Crystal, Symmetry, Functional, Result
YPd4Au3O12, Im-3, r2SCAN, O 2p orbital occupancy per atom 4.9; EF-referenced center of mass of the occupied O 2p partial DOS -4.71 eV
CuAgGa2Po2Se2, C2, r2SCAN+rVV10, Ga 4p orbital occupancy per atom 1.8; Po 6p orbital occupancy per atom 4.3; EF-referenced center of mass of the occupied Po 6p partial DOS -2.77 eV; Se 4p orbital occupancy per atom 4.6; EF-referenced center of mass of the occupied Se 4p partial DOS -3.70 eV
La8RhSb2, C2/m, r2SCAN, Sb 5s orbital occupancy per atom 1.5; EF-referenced center of mass of the occupied Sb 5s partial DOS -9.35 eV; Sb 5p orbital occupancy per atom 3.6; EF-referenced center of mass of the occupied Sb 5p partial DOS -2.70 eV
TbPt2Ge2, P4/nmm, r2SCAN, Tb 5d orbital occupancy per atom 2.1; EF-referenced center of mass of the occupied Tb 5d partial DOS -2.83 eV; Pt 5d orbital occupancy per atom 9.0; EF-referenced center of mass of the occupied Pt 5d partial DOS -4.17 eV; Ge 4s orbital occupancy per atom 1.4; EF-referenced center of mass of the occupied Ge 4s partial DOS -9.63 eV
cesium tin fluoride, Pnma, r2SCAN, F 2p orbital occupancy per atom 5.7; normalized first moment of the occupied F 2p projected density of states about the VBM -3.48 eV
YAg2Sn2, I4/mmm, r2SCAN, Y 4d orbital occupancy per atom 2.1; EF-referenced center of mass of the occupied Y 4d partial DOS -2.28 eV; Ag 4d orbital occupancy per atom 9.8; EF-referenced center of mass of the occupied Ag 4d partial DOS -5.47 eV; Sn 5s orbital occupancy per atom 1.4; EF-referenced center of mass of the occupied Sn 5s partial DOS -8.19 eV
CuZn5, Amm2, r2SCAN, Cu 3d orbital occupancy per atom 9.8; EF-referenced center of mass of the occupied Cu 3d partial DOS -3.44 eV; Zn 3d orbital occupancy per atom 10; EF-referenced center of mass of the occupied Zn 3d partial DOS -8.03 eV
ScMgNiPt, F-43m, r2SCAN, Sc 3d orbital occupancy per atom 2.0; EF-referenced center of mass of the occupied Sc 3d partial DOS -2.67 eV; Ni 3d orbital occupancy per atom 9.0; EF-referenced center of mass of the occupied Ni 3d partial DOS -1.65 eV; Pt 5d orbital occupancy per atom 9.1; EF-referenced center of mass of the occupied Pt 5d partial DOS -3.87 eV
NaTl2AsO4, P21/m, r2SCAN, As 4p orbital occupancy per atom 1.2; normalized first moment of the occupied As 4p projected density of states about the VBM -4.75 eV; O 2p orbital occupancy per atom 5.0; normalized first moment of the occupied O 2p projected density of states about the VBM -2.43 eV
Ba2AgGa2, C2/m, r2SCAN, Ba 5p orbital occupancy per atom 6.0; EF-referenced center of mass of the occupied Ba 5p partial DOS -13.92 eV; Ag 4d orbital occupancy per atom 9.8; EF-referenced center of mass of the occupied Ag 4d partial DOS -4.81 eV; Ga 4s orbital occupancy per atom 1.5; EF-referenced center of mass of the occupied Ga 4s partial DOS -5.82 eV
K2PdO2, Immm, r2SCAN, K 3p orbital occupancy per atom 5.9; normalized first moment of the occupied K 3p projected density of states about the VBM -13.99 eV; Pd 4d orbital occupancy per atom 8.6; normalized first moment of the occupied Pd 4d projected density of states about the VBM -2.46 eV; O 2p orbital occupancy per atom 5.1; normalized first moment of the occupied O 2p projected density of states about the VBM -2.92 eV
Ba2La4Sb3O2, I4/mmm, r2SCAN+rVV10, Sb 5s orbital occupancy per atom 1.6; EF-referenced center of mass of the occupied Sb 5s partial DOS -9.24 eV; Sb 5p orbital occupancy per atom 4.1; EF-referenced center of mass of the occupied Sb 5p partial DOS -2.45 eV; O 2p orbital occupancy per atom 4.8; EF-referenced center of mass of the occupied O 2p partial DOS -4.79 eV
Tl2SeI2Br4, I4/m, r2SCAN+rVV10, Br 4p orbital occupancy per atom 5.3; normalized first moment of the occupied Br 4p projected density of states about the VBM -1.64 eV
Ag2TeSe2, C2/m, r2SCAN+rVV10, Ag 4d orbital occupancy per atom 9.8; EF-referenced center of mass of the occupied Ag 4d partial DOS -4.39 eV; Te 5s orbital occupancy per atom 2.0; EF-referenced center of mass of the occupied Te 5s partial DOS -11.07 eV; Te 5p orbital occupancy per atom 3.8; EF-referenced center of mass of the occupied Te 5p partial DOS -3.07 eV
Cu2Mn2O7, Fdd2, r2SCAN+U, Cu 3d orbital occupancy per atom 9.2; normalized first moment of the occupied Cu 3d projected density of states about the VBM -3.55 eV; Mn 3d orbital occupancy per atom 4.8; normalized first moment of the occupied Mn 3d projected density of states about the VBM -4.49 eV; O 2p orbital occupancy per atom 4.9; normalized first moment of the occupied O 2p projected density of states about the VBM -3.54 eV
Y2MgRh4Ga3, P-4m2, r2SCAN, Y 4d orbital occupancy per atom 1.8; EF-referenced center of mass of the occupied Y 4d partial DOS -2.61 eV; Rh 4d orbital occupancy per atom 8.5; EF-referenced center of mass of the occupied Rh 4d partial DOS -2.45 eV; Ga 4s orbital occupancy per atom 1.2; EF-referenced center of mass of the occupied Ga 4s partial DOS -7.05 eV
Ta3GaSi, Cmmm, r2SCAN, Ta 5d orbital occupancy per atom 4.1; EF-referenced center of mass of the occupied Ta 5d partial DOS -2.74 eV; Ga 4s orbital occupancy per atom 1.0; EF-referenced center of mass of the occupied Ga 4s partial DOS -7.95 eV; Ga 4p orbital occupancy per atom 2.4; EF-referenced center of mass of the occupied Ga 4p partial DOS -3.77 eV
Sr2MnPdO6, R-3, r2SCAN+U, Mn 3d orbital occupancy per atom 4.8; normalized first moment of the occupied Mn 3d projected density of states about the VBM -4.09 eV; Pd 4d orbital occupancy per atom 7.8; normalized first moment of the occupied Pd 4d projected density of states about the VBM -3.97 eV; O 2p orbital occupancy per atom 5.0; normalized first moment of the occupied O 2p projected density of states about the VBM -2.41 eV
La2Ga, Pnma, r2SCAN, La 5d orbital occupancy per atom 2.2; EF-referenced center of mass of the occupied La 5d partial DOS -1.49 eV; La 4f orbital occupancy per atom 0.1; EF-referenced center of mass of the occupied La 4f partial DOS -0.93 eV; Ga 4s orbital occupancy per atom 1.2; EF-referenced center of mass of the occupied Ga 4s partial DOS -5.88 eV
PdCu3N, Pm-3m, r2SCAN, Pd 4d orbital occupancy per atom 9.7; EF-referenced center of mass of the occupied Pd 4d partial DOS -2.63 eV; Cu 3d orbital occupancy per atom 9.6; EF-referenced center of mass of the occupied Cu 3d partial DOS -3.50 eV; N 2p orbital occupancy per atom 4.5; EF-referenced center of mass of the occupied N 2p partial DOS -6.24 eV
WPd6Pt2, C2/m, r2SCAN, W 5d orbital occupancy per atom 4.6; EF-referenced center of mass of the occupied W 5d partial DOS -3.72 eV; Pd 4d orbital occupancy per atom 9.2; EF-referenced center of mass of the occupied Pd 4d partial DOS -2.96 eV; Pt 5d orbital occupancy per atom 8.9; EF-referenced center of mass of the occupied Pt 5d partial DOS -3.50 eV
MgFe3Ru3P4, P-6m2, r2SCAN, Fe 3d orbital occupancy per atom 6.9; EF-referenced center of mass of the occupied Fe 3d partial DOS -2.48 eV; Ru 4d orbital occupancy per atom 7.4; EF-referenced center of mass of the occupied Ru 4d partial DOS -3.08 eV; P 3p orbital occupancy per atom 3.7; EF-referenced center of mass of the occupied P 3p partial DOS -5.23 eV
La2Pt3Al5, Ibam, r2SCAN, La 5d orbital occupancy per atom 2.2; EF-referenced center of mass of the occupied La 5d partial DOS -2.50 eV; La 4f orbital occupancy per atom 0.2; EF-referenced center of mass of the occupied La 4f partial DOS -1.98 eV; Pt 5d orbital occupancy per atom 9.0; EF-referenced center of mass of the occupied Pt 5d partial DOS -3.89 eV
In4Te3Se, P2/c, r2SCAN+rVV10, In 5s orbital occupancy per atom 1.4; EF-referenced center of mass of the occupied In 5s partial DOS -4.80 eV; In 5p orbital occupancy per atom 1.5; Te 5s orbital occupancy per atom 1.7; EF-referenced center of mass of the occupied Te 5s partial DOS -11.73 eV; Te 5p orbital occupancy per atom 4.2